First-principles data

formula; symmetry; case; lab value; method; remark; result
Heusler HfCu2Al; Fm-3m; neutral Cu-on-Al antisite, 32-atom cell, from the pure elements; -; r²SCAN+SOC; doubtful: it includes the strain energy of another functional's geometry; defect formation energy 0.76 eV
Al6IrRh5; #12; substitutional zinc impurity at the aluminum site (next to 2 Ir and 6 Rh), on 1 of 18 sublattice sites; -; PBEsol; -; substitution energy 0.90 eV
Fe3CoNi; R3m; (11-20) surface, 4.9 Å film; -; EAM (force field); not the ground state; surface energy 1.87 J/m²
Bi2IrLiO6; #146; substitutional tin impurity at the bismuth site (site 1 of 2), on 1 of 8 sublattice sites; -; r²SCAN; -; density of states within about 0.4 eV of the Fermi level 0.400 states/eV per atom
YGe2TaO8; I-4; neutral Ge vacancy (site 2 of 2), 24-atom cell; -; r²SCAN; doubtful; calculated widest gap near the Fermi level 2.306 eV
Mg2Tl; P-62m; (10-10) surface, 14.1 Å film; -; rVV10+SOC; doubtful; density of states within about 0.2 eV of the Fermi level 0.404 states/eV per atom
SiGe2N4; P21/m; (010) surface, 4.5 Å film; -; PBEsol; -; ionization potential 6.05 eV
AlIn5P4Sb2; #1; substitutional germanium impurity at the indium site (site 1 of 5), on 1 of 20 sublattice sites; -; r²SCAN+D3(BJ)-ATM; doubtful; substitution energy 0.91 eV
BaF6Ti; #166; (11-20)-oriented surface, 11.1 Å thick film; -; HSE06; -; "mean distance to the nearest neighbour 1.975 Å; distance between the film's outermost nuclei 10.04 Å; shortest distance between two atoms 1.829 Å"
Fe2SnU2; #127; (100)-oriented surface, 7.2 Å thick film; -; r²SCAN; doubtful: it includes the strain energy of another functional's geometry; surface energy 1.42 J/m²
Al2As5GaIn2; #5; -; -; PBEsol; -; energy of formation -0.31 eV per atom
H2LaO4Yb; #6; -; -; HSE06; doubtful: the cell and its end members may not have kept one structure; energy of mixing from YbHO2 and LaHO2 in the P21/m structure 30.97 meV/atom
AgAlIn4Se8; #111; neutral selenium vacancy (next to 1 Al and 2 In), 28-site supercell, all Δμ = 0 relative to the elemental phases; -; r²SCAN+D4; -; defect formation energy 2.40 eV
Ni4BC; I422; -; -; HSE06; doubtful; energy of mixing from Ni2B and Ni2C in the I4/mcm structure 14.31 meV/atom
L12 CrPt3; #221; substitutional bismuth impurity at the chromium site, on 1 of 8 sublattice sites; -; BEEF-vdW; doubtful; net spin moment of the cell 20 μB
MoTaW4; #11; substitutional titanium impurity at the tantalum site, on 1 of 4 sublattice sites; -; r²SCAN+SOC; doubtful: it includes the strain energy of another functional's geometry; substitution energy 0.02 eV
C4Ge3Si6Sn; #1; substitutional indium impurity at the silicon site (site 1 of 6), on 1 of 18 sublattice sites; -; SevenNet-l3i5 (machine-learned potential); -; substitution energy 0.08 eV
MgPt2In; I4/mmm; neutral Pt-on-Mg antisite, 32-atom cell, from the pure elements; -; PBEsol; -; defect formation energy 0.96 eV
I10NiY6; #2; substitutional titanium impurity at the yttrium site (site 1 of 3), on 1 of 12 sublattice sites; -; PBEsol0; -; "calculated widest gap near the Fermi level 1.532 eV; calculated gap between filled and empty levels 1.532 eV; net spin moment of the cell 1 μB; largest spin moment on one atom 1.104 μB"
1T-NbTe2; -; freestanding sheet, number of layers: 4; -; HISS; -; density of states within about 0.2 eV of the Fermi level 0.512 states/eV per atom
In4GaP4As; Imm2; (100) surface, 8.2 Å film; -; HSE06; -; calculated band gap 1.79 eV
Bi2Mg6Rh; #189; (10-10)-oriented surface, 14.0 Å thick film; -; HSE03; doubtful: it includes the strain energy of another functional's geometry; surface energy 0.43 J/m²
AsNSr2Zn; #11; (100)-oriented surface, 6.5 Å thick film; -; PBEsol; -; calculated band gap 0.34 eV
Ag2O3S; #14; (001)-oriented surface, 14.1 Å thick film; bulk Ag2O3S (P21/c): optical gap = 3.31 eV (powder, UV-vis diffuse reflectance); HSE06; -; calculated smallest direct gap 4.141 eV
Ge2LaPdZn; #119; substitutional indium impurity at the zinc site, on 1 of 5 sublattice sites; -; r²SCAN; -; substitution energy 0.50 eV
N8Nb3Ti4V; #8; substitutional zirconium impurity at the titanium site (site 3 of 4), on 1 of 12 sublattice sites; -; r²SCAN; -; "lattice constant a 10.07 Å; lattice constant b 3.031 Å; lattice constant c 10.66 Å; mean distance from the doped site to its 6 nearest neighbours 2.195 Å; change in volume per atom 1.234 %"
Au5Ag6In3; P3m1; -; -; optPBE-vdW; doubtful: it includes the strain energy of another functional's geometry; energy of formation 0.04 eV per atom
HfMoZr; #107; (100)-oriented surface, 5.0 Å thick film; -; SG4; -; work function 3.39 eV
Ca2In2NSr2; #141; -; -; PBEsol; -; "elastic constant C33 68.68 GPa; elastic constant C44 36.01 GPa; Poisson's ratio (Hill average) 0.200; longitudinal speed of sound in a polycrystal 4.345 km/s; transverse speed of sound in a polycrystal 2.662 km/s; elastic Debye temperature 292.8 K"
CGaHf2; #166; (11-20)-oriented surface, 9.8 Å thick film; -; vdW-DF2; -; density of states within about 0.2 eV of the Fermi level 0.635 states/eV per atom
AlRu4Ti3; #139; (100)-oriented surface, 4.3 Å thick film; -; r²SCAN+D3(BJ)-ATM; -; surface energy 2.88 J/m²
Mo4Ti7VZr4; #107; closely spaced impurity pair; -; r²SCAN+D3(BJ)-ATM+SOC; -; density of states within about 0.4 eV of the Fermi level 1.376 states/eV per atom